Simulation summary

1. the gas-phase dissociative ionization e⁻ + BaBr → Ba⁺ + Br + 2 e⁻: CCSD(T)//ωB97X-D3(BJ) (remark: not checked against measurements) thermochemical threshold energy at 0 K 9.11 eV
2. gas-phase dissociative electron attachment e⁻ + ZnMe(nPr) → ZnMe + nPr⁻: B2GP-PLYP-D3(BJ)//ωB97X-D3(BJ) (remark: not checked against measurements) thermochemical threshold energy at 0 K 2.99 eV
3. the gas-phase dissociative electron attachment e⁻ + HfI3 → HfI2 + I⁻: r²SCAN-D4//ωB97X-D3(BJ) (remark: not checked against measurements) thermochemical threshold energy at 0 K 0.88 eV
4. the gas-phase dissociative ionization e⁻ + NbO(OH)2 → Nb(OH)2 + O⁺ + 2 e⁻: r²SCAN-D4//ωB97X-D3(BJ) (remark: not checked against measurements) thermochemical threshold energy at 0 K 21.09 eV
5. the gas-phase dissociative ionization e⁻ + SiH3(SMe) → SiH3 + SMe⁺ + 2 e⁻: r²SCAN-D4//ωB97X-D3(BJ) (remark: not checked against measurements) thermochemical threshold energy at 0 K 12.46 eV
6. gas-phase dissociative ionization e⁻ + GeMe3(SMe) → GeMe3 + SMe⁺ + 2 e⁻: B2GP-PLYP-D3(BJ)//ωB97X-D3(BJ) (remark: not checked against measurements) thermochemical threshold energy at 0 K 12.53 eV
7. process PbOCl₂(g) + e⁻ → PbOCl⁺(g, rearranged) + Cl(g) + 2e⁻: CCSD(T)//ωB97X-D3(BJ) (remark: not checked against measurements) thermochemical threshold energy at 0 K 10.05 eV
8. gas-phase dissociative electron attachment e⁻ + GeMeBr → GeBr + CH3⁻: B2GP-PLYP-D3(BJ)//ωB97X-D3(BJ) (remark: not checked against measurements) thermochemical threshold energy at 0 K 2.68 eV
9. dissociative attachment process e + VBr₂ → Br⁻ + VBr in the gas phase: CCSD(T)//ωB97X-D3(BJ) (remark: not checked against measurements) thermochemical threshold energy at 0 K 1.01 eV
10. the gas-phase dissociative electron attachment e⁻ + Si(iBu)Cl3 → SiCl3 + iBu⁻: r²SCAN-D4//ωB97X-D3(BJ) (remark: not checked against measurements) thermochemical threshold energy at 0 K 3.61 eV
11. gas-phase dissociative ionization e⁻ + MoCpBr → MoCp + Br⁺ + 2 e⁻: CCSD(T)//ωB97X-D3(BJ) (remark: not checked against measurements) thermochemical threshold energy at 0 K 16.47 eV
12. gas-phase dissociative ionization e⁻ + Mo(NtBu)2(NMe2) → Mo(NtBu)2⁺ + NMe2 + 2 e⁻: ωB97M-V//ωB97X-D3(BJ) (remark: not checked against measurements) thermochemical threshold energy at 0 K 9.87 eV
13. gas-phase dissociative electron attachment e⁻ + SiMe3(dmae) → SiMe3 + dmae⁻, dmae: 2-dimethylaminoethoxo: r²SCAN-D4//ωB97X-D3(BJ) (remark: not checked against measurements) thermochemical threshold energy at 0 K 2.99 eV
14. gas-phase dissociative ionization e⁻ + InH2(hmds) → InH2⁺ + hmds + 2 e⁻, hmds: bis(trimethylsilyl)amido: PBE0-D3(BJ)//ωB97X-D3(BJ) (remark: not checked against measurements) thermochemical threshold energy at 0 K 10.07 eV
15. dissociative electron capture by gaseous SiH₃(NSi₂H₆) to form the SiH₃⁻ anion and neutral NSi₂H₆: r²SCAN-D4//ωB97X-D3(BJ) (remark: not checked against measurements) thermochemical threshold energy at 0 K 3.02 eV
16. dissociative attachment process e + NbO₂Cl → O⁻ + NbOCl in the gas phase: PBE0-D3(BJ)//ωB97X-D3(BJ) (remark: not checked against measurements) thermochemical threshold energy at 0 K 5.15 eV
17. gas-phase dissociative electron attachment e⁻ + GeMe2(CF3) → GeMe2⁻ + CF3: B2GP-PLYP-D3(BJ)//ωB97X-D3(BJ) (remark: not checked against measurements) thermochemical threshold energy at 0 K 1.62 eV
18. the gas-phase dissociative electron attachment e⁻ + InH2(NH2) → InH2⁻ + NH2: r²SCAN-D4//ωB97X-D3(BJ) (remark: not checked against measurements) thermochemical threshold energy at 0 K 1.77 eV
19. gas-phase dissociative electron attachment e⁻ + Mo(NtBu)H2 → Mo(NtBu)H + H⁻: CCSD(T)//ωB97X-D3(BJ) (remark: not checked against measurements; some of this molecule's thresholds have a large triples correction) thermochemical threshold energy at 0 K 2.09 eV
20. the gas-phase dissociative electron attachment e⁻ + CH2FCF3 → CH2FCF2⁻ (as loosely held pieces) + F, parent molecule: 1,1,1,2-tetrafluoroethane: B2GP-PLYP-D3(BJ)//ωB97X-D3(BJ) (remark: not checked against measurements) thermochemical threshold energy at 0 K 3.06 eV
21. the gas-phase dissociative ionization e⁻ + ReBr2 → ReBr + Br⁺ + 2 e⁻: ωB97M-V//ωB97X-D3(BJ) (remark: not checked against measurements; a ground state's spin is unsure) thermochemical threshold energy at 0 K 15.74 eV
22. the gas-phase dissociative ionization e⁻ + NbF5(NH3) → NbF5⁺ + NH3 + 2 e⁻: B2GP-PLYP-D3(BJ)//ωB97X-D3(BJ) (remark: not checked against measurements) thermochemical threshold energy at 0 K 14.45 eV
23. the gas-phase ion-pair formation e⁻ + tBuSH → (CH3)2CSH⁺ + CH3⁻ + e⁻, parent molecule: tert-butanethiol: PBE0-D3(BJ)//ωB97X-D3(BJ) (remark: not checked against measurements) thermochemical threshold energy at 0 K 9.89 eV
24. gas-phase dissociative electron attachment e⁻ + Ir(C5Me5)(cod) → Ir(cod)⁻ + C5Me5, cod: 1,5-cyclooctadiene: PBE0-D3(BJ)//ωB97X-D3(BJ) (remark: not checked against measurements) thermochemical threshold energy at 0 K 4.56 eV
25. gas-phase dissociative ionization e⁻ + NMe2Pr → (CH3)2NCH2CH2⁺ (rearranged) + CH3 + 2 e⁻, parent molecule: N,N-dimethylpropylamine: B2GP-PLYP-D3(BJ)//ωB97X-D3(BJ) (remark: this method's mean absolute error is over its lab check's limit) thermochemical threshold energy at 0 K 8.30 eV
26. electron-attachment-induced fragmentation of vapor-phase TiOF into TiF⁻ and neutral O: CCSD(T)//ωB97X-D3(BJ) (remark: not checked against measurements; some of this molecule's thresholds have a large triples correction) thermochemical threshold energy at 0 K 5.94 eV
27. gas-phase dissociative electron attachment e⁻ + RhH(chd) → RhH⁻ + chd, chd: 1,3-cyclohexadiene: ωB97M-V//ωB97X-D3(BJ) (remark: not checked against measurements) thermochemical threshold energy at 0 K 1.18 eV
28. the gas-phase dissociative ionization e⁻ + SiH3(tBu) → SiH3⁺ + tBu + 2 e⁻: ωB97M-V//ωB97X-D3(BJ) (remark: not checked against measurements) thermochemical threshold energy at 0 K 11.35 eV
29. dissociative attachment process e + TeS₂ → S⁻ + TeS in the gas phase: ωB97M-V//ωB97X-D3(BJ) (remark: not checked against measurements) thermochemical threshold energy at 0 K 0.31 eV
30. the gas-phase dissociative ionization e⁻ + SiH2(NSi2H6) → SiH(NSi2H6) + H⁺ + 2 e⁻: B2GP-PLYP-D3(BJ)//ωB97X-D3(BJ) (remark: not checked against measurements) thermochemical threshold energy at 0 K 15.89 eV
31. electron-attachment-induced fragmentation of vapor-phase SnCl₂(NH₂) into SnCl(NH₂)⁻ and neutral Cl: r²SCAN-D4//ωB97X-D3(BJ) (remark: not checked against measurements) thermochemical threshold energy at 0 K 1.23 eV
32. gas-phase dissociative electron attachment e⁻ + Al(allyl)2 → Al(allyl) + allyl⁻: r²SCAN-D4//ωB97X-D3(BJ) (remark: not checked against measurements) thermochemical threshold energy at 0 K 0.92 eV